According to r2SCAN+rVV10, the (10-10) surface of Cd3Te2S [P3m1] has a surface energy of 0.48 J/m².
At the r2SCAN level, the (110) surface of CsCl-type RhIn [Pm-3m] shows an adsorption energy of whole H2O in r2SCAN of -0.28 eV.
According to RPBE, the (10$\bar{1}$0) facet of hexagonal Tm$_{5}$MgIn$_{3}$ [#193] has an adsorption energy of H by RPBE of -1.10 eV, an adsorption energy of OH by RPBE of -2.63 eV and an adsorption energy of H less that of OH by RPBE of 1.53 eV.
At the r2SCAN level, TiWB [Cmcm] shows a formation energy of -0.61 eV per atom.
According to r2SCAN+rVV10, YFe4Ge2 [Pnnm] has an elongation of the equilibrium shape of 1.08, a flatness of the equilibrium shape of 1.01, a share of the equilibrium shape on its main form of face of 24 %, a mean surface energy of the equilibrium shape of 1.969 J/m², a formation energy of a 5 nm particle of -0.085 eV per atom and a sphericity of the equilibrium shape of 0.97.
At the r2SCAN level, hexagonal Nb$_{2}$Mn$_{3}$Al [#194] shows a shear modulus of 104 GPa and a Young's modulus of 239 GPa.
According to the study of a defect (r2SCAN, against HSE06's band edges), the F interstitial in rhombohedral Ba$_{3}$La$_{4}$O$_{9}$ [#146] has a defect's formation energy in mid-gap, under the growth that favours it of -0.36 eV and a mid-gap cost of interstitial F from its element of -4.43 eV.
According to r2SCAN+rVV10, the (010) facet of orthorhombic BaRhAs$_{2}$ [#63] has a surface energy of 0.78 J/m².
At the a learned potential (on structures that it relaxed and DFT didn't) level, Ni3Sn-type LaAl$_{3}$ (ion: Al, by: vacancy, directions: 1) shows a migration barrier for Al by vacancies along the easiest path, by a learned potential of 0.59 eV.
At the r2SCAN level, L12 NiPt$_{3}$ shows a formation energy of -0.09 eV per atom.
According to LDA, tetragonal V$_{5}$S$_{4}$ [#87] has a magnetic moment of 0.00 μB per atom.
According to r2SCAN, hexagonal SrCuBi [#194] has a bulk modulus of 46 GPa.